| formula | symmetry | case | theory | remark | result |
|---|---|---|---|---|---|
| monoclinic BeCu3O4 (beryllium copper oxide) | Cm, no. 8 | - | GGA-PBE | - | DOS near EF (about ±0.2 eV) 0.686 states/eV per atom; spin polarization near the Fermi level -7.80 %; max. atomic spin moment ms 0.501 Bohr magnetons |
| SnBiSbS4 | - | 2D sheet | HSE06 | doubtful | electron affinity χ 5.09 eV |